Computed values

| formula | symmetry | case | functional | remark | result | measured |
|---|---|---|---|---|---|---|
| VBC(11$\bar{2}$0) | P$\bar{6}$m2, hexagonal | 5.5-Å-thick slab | DFT-LDA | - | work function φ 5.29 eV | - |
| β-SiC | - | - | MEAM (force field) | - | elastic Debye temperature θ$_D$ 969.8 K | Debye temperature = 1200 K (3C, quoted as acoustic-phonon Debye temperature, approximate) |
| AlInPAs | R3m, rhombohedral | biaxially strained by -1.5% in the ordered crystal's own (0001) plane | PBE+D3(BJ) | - | theoretical maximum bandgap in the neighbourhood of the Fermi energy 0.798 eV; theoretical energy gap between occupied and unoccupied states 0.798 eV | - |
| chalcopyrite BeSnAs2 | I-42d | (110) surface, 11.9 Å film | GGA-PBEsol | - | VBM depth below vacuum 4.90 eV | - |
| ordered Ta$_{0.5}$Nb$_{0.5}$Te$_4$(100) | P422, tetragonal | 19.4-Å-thick slab | HSE06 hybrid DFT | - | work function φ 5.00 eV | - |
| TiVTe4 | P2/m | sheet, 2 layers | DFT-LDA | doubtful | work function φ 4.94 eV | - |
| β-InSe | P63/mmc | neutral In-on-Se antisite, 32-atom cell | GGA-PBE | doubtful | cell spin magnetic moment 0.358 μ_B; largest local spin magnetic moment μ$_{spin}$ 0.029 μ_B | - |
| Cu2Sb | - | (001) film, about 12 Å thick, with As for the outermost Sb | GGA-PBE | - | mean nearest-neighbour distance 2.562 angstrom; thickness between the outermost atoms 9.408 angstrom; first-neighbor distance from a substitutional site to the film's host atoms 2.574 angstrom | - |
| Al5PAs4 | Cm | - | PET-MAD-S 1.6 (machine-learned potential) | - | lowest zone-center optical phonon frequency (negative if imaginary) 90.11 1/cm | - |
| ZnCoTe$_2$(10$\bar{1}$0) | P$\bar{3}$m1, trigonal | 7.3-Å-thick slab | GGA-PBEsol | - | theoretical electronic band gap 0.00 eV | - |
| Pb$_2$Ca$_6$NSe | Fm$\bar{3}$m, cubic | S$_{\mathrm{Se}}$ center, site fraction 1/4 | GGA-PBEsol | doubtful | DOS near E$_F$ (about ±0.4 eV) 0.348 states/eV per atom | - |
| wurtzite ZnS(10$\bar{1}$0) | - | 9.8-Å-thick slab | WC | - | theoretical smallest direct gap 2.553 eV | bulk ZnS (2H, P63mc): band gap = 3.91 eV (2 K, gap at Gamma) |